Calculated properties

compound  space group  method  calculated bandgap energy [eV]
ScInS3  R3c  HSE06  2.7
S2 Se1 Zn3  Cc  HSE06  3.0